Q: What does r2SCAN+rVV10 give for KMnCl3 (potassium manganese trichloride) (Imma)?
A: The maximum altermagnetic spin splitting is 0.04 eV, the avg. altermagnetic splitting ΔE_avg is 0.005 eV and the E(lowest non-altermagnetic order) − E(lowest altermagnetic order) is 17.9 meV per magnetic atom.

Task: estimate the DFT-r2SCAN result for CuFeO(PO4) (Pnma).
Answer: maximum altermagnetic spin splitting 0.22 eV, avg. altermagnetic splitting ΔE_avg 0.019 eV and E(lowest non-altermagnetic order) − E(lowest altermagnetic order) 23.3 meV per magnetic atom